{"compound": "TaRu", "space_group": "Cmmm", "method": "r²SCAN+rVV10", "calculated band-gap energy [eV]": 0.0}
{"compound": "CsAuS", "space_group": "Cmcm", "system": "Sb substituting for S, 1 in 8", "method": "DFT-HSE06", "calculated max. energy gap near EF [eV]": 1.378, "calculated energy separation between the highest filled and lowest empty states [eV]": 1.180, "total spin moment per cell [μ_B]": 1, "highest spin moment of any atom [μ_B]": 0.306}